crystal, case, method, remark, mean energy of the Ge p level in the valence band (above the valence band edge) [eV], bottom of the Ge p level in the valence band (above the valence band edge) [eV], top of the Ge p level in the valence band (above the valence band edge) [eV], filling of the Ge p level in the valence band [%], share on Ge of the Ge p level in the valence band [%]
"cubic SiC (3C, F-43m) with 3.12% of the carbon atoms replaced by germanium (1.5×10²¹ cm⁻³)", "periodic neutral impurities, r2SCAN lattice of the undoped host, spin-orbit coupling neglected", HSE06 on r²SCAN geometries, not checked against measurements; the valence band edge is ill-defined, -0.19, -0.19, -0.19, 100, 30